parallel SnSe$_2$-on-ZrSe$_2$ bilayer undergoing a sliding-induced stacking transition from AbC AbC to AbC BcA, atomic planes listed from the bottom, A/B/C for anions, layers strained to share one in-plane unit cell / r2SCAN+rVV10 (remark: not checked against measurements) / lattice constant a 3.804 Å / equi-biaxial in-plane strain ε$_∥$ in ZrSe$_2$ 0.32 % / equi-biaxial in-plane strain ε$_∥$ in SnSe$_2$ -0.32 % / change in the vacuum-to-vacuum electric potential difference, top minus bottom -51.7 mV / 2D switchable OOP polarization (half the absolute change in dipole moment per area) 0.229 pC/m / interlayer binding energy (in AbC AbC stacking) 17.03 meV/Å²
MoS$_2$/WS$_2$/MoS$_2$ van der Waals heterostructure with the bottom-to-top stacking sequence AbA/BcB/CaC, atomic planes listed from the bottom, A/B/C for anions, layers strained to share one in-plane unit cell / r2SCAN+rVV10 (remark: not checked against measurements) / lattice constant a 3.172 Å / equi-biaxial in-plane strain ε$_∥$ in MoS$_2$ 0.02 % / equi-biaxial in-plane strain ε$_∥$ in WS$_2$ -0.04 % / interlayer binding energy E$_b$ per interface 21.89 meV/Å² / electrostatic potential difference (vacuum above minus vacuum below) -108.9 mV / 2D polarization P$_z$ (+z upward, normal to the layers) -0.964 pC/m
3-layer stack of GaSe in AbbA BccB CbbC stacking, site order: bottom to top, uppercase = anion / rev-vdW-DF2 (remark: not checked against measurements) / in-plane lattice parameter a constrained to the monolayer value 3.783 Å / interlayer binding energy E$_b$ per interface 15.55 meV/Å² / electrostatic potential difference (vacuum above minus vacuum below) -24.7 mV / 2D polarization P$_z$ (+z upward, normal to the layers) -0.219 pC/m
stack of two antiparallel PtS$_2$ monolayers slipping from the AbC AcB to the AbC BaC stacking sequence, under -2% biaxial strain, stacking listed bottom to top, anions in uppercase / rev-vdW-DF2 (remark: not checked against measurements) / unit-cell parameter frozen at the single-layer value for the imposed strain 3.476 Å / change in the vacuum-to-vacuum electric potential difference, top minus bottom -200.4 mV / 2D switchable OOP polarization (half the absolute change in dipole moment per area) 0.887 pC/m / 2D elastic stiffness c$_{11}$ (single layer) 89.7 N/m / 2D elastic stiffness c$_{12}$ (single layer) 29.0 N/m
bilayer of WSSe (S-W-Se from the bottom) sliding from AbA BcB to AbA CaC stacking, site order: bottom to top, uppercase = anion / DFT-LDA (remark: not checked against measurements) / in-plane lattice parameter a constrained to the monolayer value 3.191 Å / change in the vacuum-to-vacuum electric potential difference, top minus bottom 150.6 mV / 2D switchable OOP polarization (half the absolute change in dipole moment per area) 0.667 pC/m / sliding barrier (out of AbA BcB stacking) 22.95 meV per unit cell / sliding barrier per area (out of AbA BcB stacking) 2.603 meV/Å² / barrier height ΔE for sliding out of the AbA CaC registry 13.42 meV per unit cell
4-layer stack of BN in Ab Ca Bc Cb stacking, site order: bottom to top, uppercase = anion / rev-vdW-DF2 (remark: not checked against measurements) / in-plane lattice parameter a constrained to the monolayer value 2.509 Å / interlayer binding energy E$_b$ per interface 21.10 meV/Å² / electrostatic potential difference (vacuum above minus vacuum below) -278.9 mV / 2D polarization P$_z$ (+z upward, normal to the layers) -2.469 pC/m
monolayer PtSe$_2$ on monolayer GaSe in parallel alignment, on sliding from AbbA BcA to AbbA CaB registry, atomic planes listed from the bottom, A/B/C for anions, layers strained to share one in-plane unit cell / r2SCAN+rVV10 (remark: not checked against measurements) / lattice constant a 3.719 Å / equi-biaxial in-plane strain ε$_∥$ in GaSe -0.85 % / equi-biaxial in-plane strain ε$_∥$ in PtSe$_2$ 0.86 % / change in the vacuum-to-vacuum electric potential difference, top minus bottom 104.2 mV / 2D switchable OOP polarization (half the absolute change in dipole moment per area) 0.461 pC/m / interlayer binding energy (in AbbA CaB stacking) 16.79 meV/Å²
parallel bilayer of ZrS2 on H-MoTe2 sliding from AbA BcA to AbA CaB stacking, atomic planes listed from the bottom, A/B/C for anions, layers strained to share one in-plane unit cell / DFT-LDA (remark: not checked against measurements) / lattice constant a 3.529 Å
a 3-layer stack of GaS in AbbA CaaC AbbA stacking, sites lettered from the bottom, anions in capitals / optB86b-vdW (remark: not checked against measurements) / in-plane lattice parameter a constrained to the monolayer value 3.592 Å / interlayer binding energy E$_b$ per interface 19.22 meV/Å² / electrostatic potential difference (vacuum above minus vacuum below) 0.0 mV / 2D polarization P$_z$ (+z upward, normal to the layers) 0.000 pC/m
R-stacked bilayer WSe$_2$ sliding from the AbA BcB to the AbA CaC configuration, under -2% biaxial strain, stacking listed bottom to top, anions in uppercase / rev-vdW-DF2 (remark: not checked against measurements) / unit-cell parameter frozen at the single-layer value for the imposed strain 3.233 Å / change in the vacuum-to-vacuum electric potential difference, top minus bottom 89.8 mV / 2D switchable OOP polarization (half the absolute change in dipole moment per area) 0.397 pC/m / 2D elastic stiffness c$_{11}$ (single layer) 146.4 N/m / 2D elastic stiffness c$_{12}$ (single layer) 25.9 N/m
7L-WS$_2$ in the AbA/BcB/CaC/AbA/BcB/CaC/AbA stacking configuration, site order: bottom to top, uppercase = anion / optB86b-vdW (remark: not checked against measurements) / in-plane lattice parameter a constrained to the monolayer value 3.168 Å / interlayer binding energy E$_b$ per interface 25.16 meV/Å² / electrostatic potential difference (vacuum above minus vacuum below) -345.4 mV / 2D polarization P$_z$ (+z upward, normal to the layers) -3.058 pC/m
an antiparallel bilayer of SnS2 on ZrS2 sliding from AbC AcB to AbC BaC stacking, sites lettered from the bottom, anions in capitals, strained to a common lattice / DFT-LDA (remark: not checked against measurements) / lattice constant a 3.613 Å / change in the vacuum-to-vacuum electric potential difference, top minus bottom -109.7 mV / 2D switchable OOP polarization (half the absolute change in dipole moment per area) 0.485 pC/m / sliding barrier (out of AbC AcB stacking) 27.30 meV per unit cell / sliding barrier per area (out of AbC AcB stacking) 2.415 meV/Å² / sliding barrier (out of AbC BaC stacking) 5.10 meV per unit cell